Simulation summary

Crystal & Symmetry & Method & Result \\
\hline
hexagonal TaAu3 & P-6m2 & r2SCAN & average DOS within approximately ±0.2 eV of the Fermi level 0.420 states/eV per atom; average Fermi velocity 6.344 10⁵ m/s; orientationally averaged unscreened plasma frequency 5.688 eV; unscreened plasma energy in the basal plane 6.134 eV; intraband plasma frequency ωp (E ∥ c) 4.669 eV; ρ × λ (directional average) 11.43 10⁻¹⁶ Ω m² \\
Mg2La2Pd & I4/mmm & r2SCAN & average DOS within approximately ±0.2 eV of the Fermi level 0.818 states/eV per atom \\